{"formula": "monoclinic Sr2CP2Cl2", "sg": "C2/m", "case": "ε_biax = -3% in the (001) plane, all other strains zero", "xc": "GLLB-SC", "calculated bandgap [eV]": 2.46}
{"formula": "monoclinic In3ScY2N6", "sg": "C2", "case": "+0.8% uniaxial deformation along [001]", "xc": "r²SCAN", "strain energy [meV/atom]": 0.646, "σ (uniaxial, tension positive) [GPa]": 2.189}
{"formula": "rhombohedral FeBi2ScO6", "sg": "R3", "case": "-0.75% uniaxial deformation along [0001]", "xc": "SCAN", "remark": "not the ground state", "largest on-site spin moment [μB]": 4.100}
{"formula": "cubic FeBaO3", "sg": "Pm-3m", "xc": "GGA-PBEsol", "density of states within about 0.2 eV of the Fermi energy [states/eV per atom]": 0.231, "spin polarisation near the Fermi level [%]": -21.37, "largest on-site spin moment [μB]": 2.813}